Calculated properties

Q: What does r²SCAN+rVV10 give for a free-standing (-101) slab of monoclinic (P21/c) ZrO2 with 8 cation layers (35 Å² surface cell, 5 H2O added to each of the top and bottom faces) (remark: not checked against measurements)?
A: The relative change in interlayer spacing from the bulk value for cation layers 1 and 2 (layer 1 at the surface, mean of the two faces) is -4.7 %, the relative change in interlayer spacing from the bulk value for cation layers 2 and 3 (layer 1 at the surface, mean of the two faces) is 2.6 %, the relative change in interlayer spacing from the bulk value for cation layers 3 and 4 (layer 1 at the surface, mean of the two faces) is 0.4 % and the relative change in interlayer spacing from the bulk value for cation layers 4 and 5 (layer 1 at the surface, mean of the two faces) is -0.1 %.

Q: What does r²SCAN+rVV10 give for a free-standing (001) slab of tetragonal (P42/nmc) Hf0.5Zr0.5O2 with 2 cation layers (orientation given in the axes of a 3.6 × 3.6 × 5.2 Å cell, Hf planes alternating with Zr planes, 2 H2O per surface, in-plane cell area 26 Å²) (remark: not checked against measurements; it may have no barrier to the lower form; sensitive to the arrangement of H; only metastable)?
A: The bulk-referenced out-of-plane strain between cation planes 1 and 2 (labeled from the higher-vacuum-level side) is -1.7 %.

Task: estimate the r²SCAN+rVV10 result for a free-standing (010) slab of antipolar orthorhombic (Pbca) HfO2 with 6 cation layers (2 adsorbed HF per face per 50 Å² surface unit cell, indices based on a 10.0 × 5.2 × 5.0 Å unit cell) (remark: not checked against measurements).
Answer: relative change in interlayer spacing from the bulk value for cation layers 1 and 2 (layer 1 at the surface, mean of the two faces) -1.1 %, relative change in interlayer spacing from the bulk value for cation layers 2 and 3 (layer 1 at the surface, mean of the two faces) 0.4 % and relative change in interlayer spacing from the bulk value for cation layers 3 and 4 (layer 1 at the surface, mean of the two faces) -0.2 %